Calculated properties

When an I atom (bonded to Ti, and to 3 Mo of the surface; one of 2 alike) of intact adsorbed TiI4 on clean Mo(110) (coverage = 0.89/nm2) is calculated with r²SCAN+rVV10 (remark: partly dissociated, with a bond stretched by over 18%; at best metastable, as a reacted form is lower), the bond length I-Ti is 3.01 Å, the shortest bond length I-Mo (to the surface) is 2.84 Å, the longest bond length I-Mo (to the surface) is 2.93 Å and the height above the adsorbate-free surface's top heavy atom is 2.4 Å. We ran r²SCAN+rVV10 on an I atom (bonded to Ti of the surface) of reacted SiH2I2 (split into H2ISi (on O) and I (on Ti)) on hydroxylated anatase TiO₂(001) at a terminal OH coverage of 4.7 nm⁻² (coverage = 0.78/nm2) (remark: the real surface's full reconstruction is left out; other products may be lower) and found that its bond length I-Ti (to the surface) is 2.70 Å and its height above the adsorbate-free surface's top heavy atom is 1.2 Å.